{"compound": "rhombohedral N₂ScTi₂", "space_group": "R3̄m", "system": "spin-orbit: if heavy", "method": "phonons alone in r²SCAN, at 300 K", "phonon-limited resistivity at 300 K [μΩ cm]": 38.16, "mean free path of electrons at 300 K in r2SCAN, with any correction for spin-orbit coupling [nm]": 5.1}
{"compound": "cubic Bi₄Ca₃O₁₂", "space_group": "Im3̄m", "method": "r2SCAN", "calculated band gap [eV]": 0.0}